First-principles data

hexagonal BN (P6<sub>3</sub>mc, #186), wurtzite phase, under pure shear stress on the (0001) plane in the [1-100] direction / r2SCAN (remark: past the first instability in r2SCAN) / length of the most stretched B–N bond at 28% shear strain: 1.742 angstrom / length of the most stretched B–N bond at 31.5% shear strain: 1.782 angstrom / length of the most stretched B–N bond at 32.4% shear strain: 1.792 angstrom